DFT results

1. AuBr6Cs2H (space group No. 139), using the Cs2HAuI6 cell parameters: DFT-PBEsol (remark: doubtful) hole mass (harmonic mean over directions) 2.131 m_e
2. δ-MoN (space group No. 186), at a pressure of 5 GPa: DFT-r2SCAN change in volume -1.395 %